{"compound": "gas-phase electron-impact dissociative ionization e + Ir(CO)4 → Ir(CO)3⁺ + CO + 2e", "method": "B2GP-PLYP-D3(BJ)//ωB97X-D3(BJ)", "remark": "not checked against measurements", "thermochemical threshold energy at 0 K [eV]": 9.18}
{"compound": "gas-phase dissociative electron attachment e⁻ + SiMeBr3 → SiMeBr2⁻ + Br", "method": "PBE0-D3(BJ)//ωB97X-D3(BJ)", "remark": "not checked against measurements", "thermochemical threshold energy at 0 K [eV]": 1.62}
{"compound": "gas-phase dissociative ionization e⁻ + TaF5(PMe3) → TaF5⁺ + PMe3 + 2 e⁻", "method": "B2GP-PLYP-D3(BJ)//ωB97X-D3(BJ)", "remark": "not checked against measurements", "thermochemical threshold energy at 0 K [eV]": 14.78}
{"compound": "the gas-phase dissociative ionization e⁻ + SeCl(OMe) → Se(OMe) + Cl⁺ + 2 e⁻", "method": "PBE0-D3(BJ)//ωB97X-D3(BJ)", "remark": "not checked against measurements", "thermochemical threshold energy at 0 K [eV]": 15.66}
{"compound": "gas-phase dissociative ionization e⁻ + MgCpBr → MgBr + Cp⁺ + 2 e⁻", "method": "B2GP-PLYP-D3(BJ)//ωB97X-D3(BJ)", "remark": "not checked against measurements", "thermochemical threshold energy at 0 K [eV]": 11.76}
{"compound": "gas-phase dissociative ionization e⁻ + InMe2F → InMeF⁺ + CH3 + 2 e⁻", "method": "ωB97M-V//ωB97X-D3(BJ)", "remark": "not checked against measurements", "thermochemical threshold energy at 0 K [eV]": 9.85}
{"compound": "dissociative (e,2e) ionization of gas-phase GeCl3(OH) to OH⁺ and neutral GeCl3", "method": "CCSD(T)//ωB97X-D3(BJ)", "remark": "not checked against measurements", "thermochemical threshold energy at 0 K [eV]": 17.20}
{"compound": "gas-phase electron-impact dissociative ionization e + ZnCl2(CO) → ZnCl2⁺ + CO + 2e", "method": "r2SCAN-D4//ωB97X-D3(BJ)", "remark": "not checked against measurements", "thermochemical threshold energy at 0 K [eV]": 11.44}
{"compound": "gas-phase dissociative electron attachment e⁻ + AlMe(PH3) → Al(PH3) + CH3⁻", "method": "CCSD(T)//ωB97X-D3(BJ)", "remark": "not checked against measurements", "thermochemical threshold energy at 0 K [eV]": 2.81}
{"compound": "gas-phase dissociative electron attachment e⁻ + NEt2 → NEt + C2H5⁻", "system": "parent molecule: diethylaminyl radical", "method": "CCSD(T)//ωB97X-D3(BJ)", "remark": "not checked against measurements", "thermochemical threshold energy at 0 K [eV]": 3.35}
{"compound": "gas-phase dissociative electron attachment e⁻ + SiBr(OMe) → Si(OMe)⁻ + Br", "method": "CCSD(T)//ωB97X-D3(BJ)", "remark": "not checked against measurements", "thermochemical threshold energy at 0 K [eV]": 3.44}
{"compound": "the gas-phase dissociative electron attachment e⁻ + SiF3(OEt) → SiF2(OEt) + F⁻", "method": "r2SCAN-D4//ωB97X-D3(BJ)", "remark": "not checked against measurements", "thermochemical threshold energy at 0 K [eV]": 3.58}
{"compound": "dipolar dissociation (DD) channel e⁻ + ZrF3(NH2) → F⁻ + [ZrF2(NH2)]⁺ + e⁻ (gas phase)", "method": "r2SCAN-D4//ωB97X-D3(BJ)", "remark": "not checked against measurements", "thermochemical threshold energy at 0 K [eV]": 10.40}
{"compound": "Cl⁺ fragment ion production via e⁻ + TeO2Cl → TeO2 + Cl⁺ + 2e⁻ in the gas phase", "method": "B2GP-PLYP-D3(BJ)//ωB97X-D3(BJ)", "remark": "not checked against measurements", "thermochemical threshold energy at 0 K [eV]": 13.74}
{"compound": "the gas-phase dissociative electron attachment e⁻ + GeCp(OH) → GeCp⁻ (rearranged) + OH", "method": "PBE0-D3(BJ)//ωB97X-D3(BJ)", "remark": "not checked against measurements", "thermochemical threshold energy at 0 K [eV]": 3.53}
{"compound": "dipolar dissociation (DD) channel e⁻ + SiHFClI → Cl⁻ + [SiHFI]⁺ + e⁻ (gas phase)", "method": "r2SCAN-D4//ωB97X-D3(BJ)", "remark": "not checked against measurements", "thermochemical threshold energy at 0 K [eV]": 8.92}